Calculated properties

| compound | symmetry | system | theory | result |
|---|---|---|---|---|
| HfNCl | Pmmn | sheet, 1 layer | optB88-vdW | ionization potential 6.52 eV |
| InGaSSe | P3m1 | sheet, 2 layers | HSE06@PBE | calculated band gap 1.86 eV |